Simulation summary

- bond cleavage in adsorbed SiClF yielding SiCl* + F* on the Mo/Si termination of tetragonal MoSi2(110): harmonic transition-state theory on optB88-vdW//rev-vdW-DF2 (remark: the same calculation in rev-vdW-DF2 missed its lab check on barriers) lg(k_fwd/s⁻¹) at 200 °C 3.7, lg(k_fwd/s⁻¹) at 300 °C 5.4, lg(k_fwd/s⁻¹) at 400 °C 6.5, log10 kb (s⁻¹ per site, unit coverages) at 300 °C 7.5
- dissociation of adsorbed NH3 into adsorbed NH2 and H on the Si/Ti-terminated Ti5Si3(0001) surface: harmonic transition-state theory on r²SCAN+rVV10//rev-vdW-DF2 (remark: the same calculation in rev-vdW-DF2 missed its lab check on barriers; run without spin, with rev-vdW-DF2's change with spin added; the program warned about an electronic state) lg(k_fwd/s⁻¹) at 200 °C 6.6, lg(k_fwd/s⁻¹) at 300 °C 7.6, lg(k_fwd/s⁻¹) at 400 °C 8.3, log10 kb (s⁻¹ per site, unit coverages) at 300 °C -8.4, log10 of the reactive sticking probability at 300 °C 0.0